Calculated properties

Crystal  Symmetry  Theory  Remark  Energy relative to the P21/m structure [meV/atom]
VAu  Pm-3m  RPA@PBEsol  doubtful: it includes the strain energy of another functional's geometry  126.4
AlSBr  P3m1, No. 156  MS0  doubtful: it includes the strain energy of another functional's geometry  22.61